Task: estimate the r²SCAN result for AlPO4 (Imm2).
Answer: magnetic moment per atom 0.0 μB/atom

Task: estimate the r²SCAN result for Tl4SiO4 (P42/n).
Answer: magnetic moment per atom 0.0 μB/atom